Simulation summary

r2SCAN+rVV10 predicts that cubic In1 Ru2 Ta1 in #225 has a volume of 15.7 Å³ per atom.
r2SCAN+rVV10 predicts that cubic As1 Au4 Ba8 P3 in #221 has a volume of 30.2 Å³ per atom.
r²SCAN gives cubic Cd4 In6 Sb12 Te1 in #217 a volume of 38.6 Å³ per atom.
r2SCAN+rVV10 predicts that Se2S in C2 has a volume of 26.1 Å³ per atom.